First-principles data

Compound; Symmetry; Case; Method; Remark; Formation energy [eV]
C15 HfZn2; Fd-3m; neutral Hf vacancy, 24-atom cell, Zn-rich; MACE-MPA-0 (machine-learned potential); -; 1.24
Ta6In5; P63/mmc; neutral In vacancy (next to 8 Ta), 44-atom cell, Ta-rich; DFT-PBE; -; 2.51
gallium vanadium telluride GaVTe4; P2/m; neutral Va_{V}, 24-atom cell, μi = μi(pure element); PBE+D3(BJ); -; 2.05
GaIn3Se2Te2; P3m1; neutral Ga_{Te} (next to 3 In), 32-atom cell, μi = μi(pure element); BLYP+D3; doubtful: it includes the strain energy of another functional's geometry; 1.42
rock-salt VC; Fm-3m; neutral O interstitial, 32-atom cell, C-rich; DFT-PBEsol; -; 2.55
zinc gallium oxide spinel; -; neutral v_{Ga}, 28-atom cell, μi = μi(pure element); DFT-PBE; -; 8.61
zinc-blende indium monoarsenide; F-43m; neutral In_{As}, supercell of 32 atoms, under arsenic-rich conditions; DFT-PBEsol; -; 2.57
Hg6SSe2Te3; P3m1; neutral v_{Se} (site 1 of 2), 36-atom cell, μi = μi(pure element); SevenNet-0 (machine-learned potential); -; 1.07
quaternary Heusler VFeCoAl; F-43m; neutral Co-on-Fe antisite, 32-atom cell, from the pure elements; DFT-r2SCAN; -; -0.53
In2NP; R3m; neutral H_{i}, 28-atom cell, μi = μi(pure element); MACE-MPA-0 (machine-learned potential); -; -0.32
AlGaNP; Pmm2; neutral v_{Ga}, 32-atom cell, μi = μi(pure element); PET-MAD-S 1.6 (machine-learned potential); -; 2.45
hafnium germanide Hf2Ge; I4/mcm; neutral v_{Hf}, supercell of 24 atoms, under hafnium-rich conditions; DFT-PBEsol; -; 4.23